DFT results

Calculations on Sb substituting for Si in disilicon dinitride oxide (Si₂ON₂) (Cmc2₁) with DFT-r2SCAN yield a shortest Sb–O separation, defect charge +1 of 1.86 Å, a Sb off-site displacement, q = +1 of 0.10 Å, a shortest Sb–N separation, defect charge 0 of 1.99 Å, a Sb off-site displacement, q = 0 of 0.40 Å, a shortest Sb–N separation, defect charge -1 of 2.05 Å and a Sb off-site displacement, q = -1 of 0.58 Å.
Calculations on gaseous SnCl(NH2) (name: amidochlorotin) with binary-encounter-Bethe (BEB) theory on Hartree-Fock orbitals with an ωB97M-V threshold (remark: not checked against measurements) yield a 70 eV total electron ionisation (EI) cross-section of 9.80 Å², a 100 eV total electron ionisation (EI) cross-section of 9.25 Å², a 200 eV total electron ionisation (EI) cross-section of 7.03 Å², a 500 eV total electron ionisation (EI) cross-section of 3.98 Å² and a 1000 eV total electron ionisation (EI) cross-section of 2.38 Å².
Calculations on Ti on Hf's site next to interstitial H in monoclinic HfO2 (P21/c) (charge 0, spin 1/2, about C1 symmetry, nucleus: Hf with 7 O at 2.05 to 2.25 Å, 3.4 Å from the atom with the most spin) with DFT-HSE06 yield a Voronoi spin population of the atom of 0.001 electrons and a d-orbital spin population in the atom's PAW sphere of 0.001 electrons.
Calculations on the gas-phase dissociation Rh(allyl)(CO) → Rh(CO) + allyl with PBE0-D3(BJ)//ωB97X-D3(BJ) (remark: not checked against measurements) yield a bond dissociation energy at 0 K of 2.81 eV.
Calculations on the reaction Hf(OiPr)4 → Hf(OiPr)3* + OiPr* (Hf(OiPr)4 = tetraisopropoxohafnium) at a full inhibitor layer of butanethiol (bound by BuSH → C4H9* + S* + ½ H2; 2.7 per nm²), less one molecule per cell, on W(110) (clean surface) (1.48 nm² supercell, gas pressure 10 Pa) with transition-state theory on r2SCAN+rVV10 (remark: not checked against measurements; a higher saddle may lie on the way; an unconfirmed saddle; the inhibitors move aside, over an unknown barrier; the product can fall back, so it assumes a further step that takes 1 s; with estimated vibrations) yield a common logarithm of the net per-site reaction rate in s⁻¹ at 150 °C, competition from other reactions ignored of -9.5, a common logarithm of the net per-site reaction rate in s⁻¹ at 250 °C, competition from other reactions ignored of -7.7 and a common logarithm of the net per-site reaction rate in s⁻¹ at 350 °C, competition from other reactions ignored of -7.4.
With rev-vdW-DF2, we obtain for the reaction CO* → C* + O* on Al-terminated θ-CuAl2(001) precovered with 10.9 O per nm² (1.46 nm² of surface per periodic cell) (remark: this method missed its lab check on clean surfaces' barriers; the surface itself rearranges; the layer rearranges into a higher form than its reference, and a lower one may exist; an adsorbed state may be short-lived; the layer has a lower arrangement that the search missed; the saddle has no imaginary mode on a rigid slab; may include a further rebuilding of the surface; the saddle is mainly another motion than the bond's breaking) a forward barrier Ea,fwd, referenced to the adsorbed reactant of 0.52 eV.
With transition-state theory on ωB97M-V//r2SCAN+rVV10 with a CCSD(T) cluster correction, we obtain for the reaction N-SiH3* + NH3 + NH3 → N-SiH2(NH2)* + H2 + NH3 (co-reactant's ligand exchange; following N-H* + SiH3(NiPr2) → N-SiH3* + HNiPr2; the grafted Si is bonded to one NH of the surface) on β-Si₃N₄(0001) terminated with 6.0 NH₂ and 6.0 NH groups per nm² (cell cross-section 1.50 nm² parallel to the surface) (remark: r2SCAN+rVV10 missed its lab check on barriers) a log10(k/s⁻¹) from the adsorbed state at 100 °C of -8.8, a log10(k/s⁻¹) from the adsorbed state at 200 °C of -5.1, a log10(k/s⁻¹) from the adsorbed state at 300 °C of -2.7 and a log10(k/s⁻¹) from the adsorbed state at 400 °C of -1.0.
With r2SCAN+rVV10, we obtain for wurtzite ZnO with 50% Mg on the cation sublattice ((0001) film, -1% biaxial strain, one Zn₂₄Mg₂₄O₄₈ SQS) a cell volume divided by the number of cation sites of 23.23 Å3, a lattice parameter ratio c/a of 1.615, a ū (cell-averaged internal parameter) of 0.3799 and a σin-plane, mean (+ tensile, − compressive) of -2.1 GPa.
With DFT-HSE06, we obtain for a Fe interstitial defect next to a substitutional Al dopant in elemental silicon (Si) (charge +1, spin 2, about Cs symmetry, nucleus: Si with 3 Si at 2.35 to 2.40 Å, 1 Al at 2.51 Å and 1 Fe at 2.61 Å, 2.61 Å from the atom with the most spin, mean of 2 alike) a Voronoi spin population of the atom of 0.090 electrons, a PAW-sphere s spin population of the atom of 0.005 electrons and a local p-channel spin population (PAW-sphere projection) of 0.037 electrons.
Calculations on interstitial B at the coincidence interface of NiAl(110) with Ta-terminated WC-type TaN(0001) (one solute atom per 1.51 nm², matched at 13:20 surface cells, rotated by 16.1°, TaN strained by 1.5% and -0.6%) with DFT-r2SCAN (remark: this method missed its lab check; an idealized interface, with no sites tried inside the TaN; the host has moments that may be an artifact; the conductor would break within itself first) yield a free-surface minus interface segregation energy per solute atom (Rice-Wang, negative = embrittling), with the solute on the NiAl fracture surface of 0.99 eV and an areal change in work of separation caused by the solute (negative if embrittling), solute on the NiAl fracture surface of 0.11 J m⁻².
Calculations on the aqueous half-reaction [MoCl(OH)3(H2O)2] + e⁻ ⇌ [MoCl(OH)3(H2O)2]⁻ with r2SCAN-D4/SMD//B3LYP-D4 with 12 explicit outer waters (remark: the method's mean absolute error on like measurements is 0.30 V) yield a standard redox potential (vs. SHE) of -0.63 V.
Calculations on (diethylamino)trimethylsilane adsorbed on bare Mo(110) (1.12 nm² cell) with transition-state theory on r2SCAN+rVV10 yield an Ea(molecular desorption, 250 °C) in the Arrhenius rate law of 1.16 eV, a log10 of the desorption prefactor of the molecularly adsorbed species in s⁻¹ at 250 °C of 19.0, a log10 k_des (k_des in s⁻¹) for desorption of the intact molecule at 150 °C of 5.2, a log10 k_des (k_des in s⁻¹) for desorption of the intact molecule at 250 °C of 7.9, a log10 k_des (k_des in s⁻¹) for desorption of the intact molecule at 350 °C of 9.6 and a log10 k_des (k_des in s⁻¹) for desorption of the intact molecule at 450 °C of 10.9.
Calculations on the gas-phase dissociation AlCl2(NEt2)⁺ → AlCl(NEt2) + Cl⁺ with ωB97M-V//ωB97X-D3(BJ) (remark: not checked against measurements) yield a ΔE_diss(0 K) of 10.13 eV.
With DD-RSH-CAM, we obtain for Gd substituting for Si in 4H-carborundum (P6₃mc) (site 2a, first coordination shell 4 × C, average site–C distance 1.88 Å) (remark: this method missed its lab check; 4f levels left out) a (0/+1) CTL above the VBM of 0.47 eV, a (0/+1) CTL below the CBM of 2.87 eV, a (−1/0) CTL above the VBM of 0.99 eV and a (−1/0) CTL below the CBM of 2.35 eV.
Calculations on Si lattice sites left vacant at random in yttrium monosilicide (YSi) (Cmcm) (concentration 12% on the silicon sublattice, 6.2 per 100 sites overall, frozen ions, orientationally averaged) with PBEsol + Kubo-Greenwood (remark: not checked against measurements; run without spin, though such a defect may be magnetic) yield a residual (zero-temperature) resistivity of 137 uOhm cm and a ρ_res/c (c = defect concentration) of 22 μΩ cm per % of sites.
Calculations on gaseous RhH(OAc)2 (name: bis(acetato)hydridorhodium) with ωB97M-V without VV10//ωB97X-D3(BJ) (remark: not checked against measurements) yield a mean static electronic polarizability ⟨α⟩ of 14.3 Å3.
Calculations on the reaction O-H* + HfCl4 → O-HfCl3* + HCl at a full inhibitor layer of (dimethylamino)trimethylsilane (bound by SiMe3(NMe2) + H* → SiC3H9* + C2H7N; 2.8 per nm²) on Cu₂O(100) with 5.6 bridging OH/nm² (model of native copper oxide) (1.43 nm² supercell, gas pressure 10 Pa) with transition-state theory on r2SCAN+rVV10 (remark: not checked against measurements; from a constrained structure, not a true saddle; the products lie above the transition state; the separated products may be too high; with estimated vibrations) yield a common logarithm of the net per-site reaction rate in s⁻¹ at 150 °C, competition from other reactions ignored of -15.3, a common logarithm of the net per-site reaction rate in s⁻¹ at 250 °C, competition from other reactions ignored of -12.1 and a common logarithm of the net per-site reaction rate in s⁻¹ at 350 °C, competition from other reactions ignored of -9.8.
With ωB97M-V/SMD//B3LYP-D4, we obtain for Si–O bond cleavage in Si(OH)₃-OGa(OH)₂(H₂O) (gallium silicate cluster model) by HF in aqueous solution (with 3 extra explicit water molecules and 1 M etchant, via an associative route) (remark: this method missed its lab check; includes the metal's uptake of water; the metal may hold too few waters; forms with a further bridge, which can be much lower, were left out) a product complex (PC) electronic energy relative to infinitely separated reactants of -74.1 kJ/mol.
Calculations on the band of the umbrella of CH3 bonded to N (3 modes per cell) at the reacting site after the step N-H* + Hf(NEtMe)4 → N-Hf(NEtMe)3* + HNEtMe on AlN(10-10) with NH₂ and H coadsorbed one per site on all first-layer Al and N atoms respectively (cell covering 0.9 square nanometres) with DFT-PBEsol (remark: not checked against measurements; the product may have lower forms; rough, from few k-points) yield an infrared band strength per cell, summed over the two in-plane axes of 14 km/mol.
With transition-state theory on optB88-vdW//r2SCAN+rVV10, we obtain for the reaction Ru(tmm)(CO)3 → Ru(tmm)(CO)2* + CO* (Ru(tmm)(CO)3 = tricarbonyl(trimethylenemethane)ruthenium) at a full inhibitor layer of 3-hexyne (bound by hexyne → C6H9* + ½ H2; 3.2 per nm²) on Ru(0001) (clean surface) (1.57 nm² supercell, gas pressure 10 Pa) (remark: not checked against measurements; with estimated vibrations) a common logarithm of the net per-site reaction rate in s⁻¹ at 150 °C, competition from other reactions ignored of -17.7, a common logarithm of the net per-site reaction rate in s⁻¹ at 250 °C, competition from other reactions ignored of -14.6 and a common logarithm of the net per-site reaction rate in s⁻¹ at 350 °C, competition from other reactions ignored of -12.4.
Calculations on an isolated Li⁰–Kr⁰ atom pair (lowest state found, E_int/Vnn, with Vnn the nuclear repulsion energy) with scalar-relativistic r2SCAN (remark: not checked against measurements) yield a screening function Φ(R = 0.1 Å) of 0.487, a screening function Φ(R = 0.125 Å) of 0.422, a screening function Φ(R = 0.15 Å) of 0.367, a screening function Φ(R = 0.2 Å) of 0.281, a screening function Φ(R = 0.25 Å) of 0.222 and a screening function Φ(R = 0.3 Å) of 0.181.
With rev-vdW-DF2//PBE0-D3(BJ), we obtain for the gas-phase reaction AlH(CH3)F → AlH(CH3) + F (remark: not checked against measurements) an enthalpy change for the reaction at 298 K of 672.0 kJ/mol.
With LAK on r2SCAN geometries, we obtain for an H atom (neighbours Zn at 1.70 Å (which has 3 O), Zn at 1.71 Å (3 O); nearest O at 2.70 and 2.88 Å) at an O vacancy holding one H (charge +1; as H on metal; the missing O was bonded to 1 In, 1 Ga and 2 Zn; nearest metals Zn at 1.8 Å, Zn at 2.1 Å, In at 2.5 Å, Ga at 2.9 Å and Zn at 3.4 Å) in amorphous In-Ga-Zn oxide (In:Ga:Zn = 4:2:3) (remark: such values missed their lab check, which had only other elements; a learned potential made the glass) a ²H quadrupole coupling constant C_Q of 0.081 MHz and a η (EFG) of 0.06.
With PBEsol ΔSCF on r2SCAN geometries, we obtain for Sn on La's site in hexagonal La2O3 (P-3m1) (charge -1, atom: O with 5 La at 2.41 to 2.85 Å, 3.1 Å from the defect) (remark: such values missed their lab check) an O 1s binding energy shift with respect to the corresponding site in the pristine bulk of -0.32 eV and an O 1s BE shift referenced to the mean over O sites in the pristine host of -0.57 eV.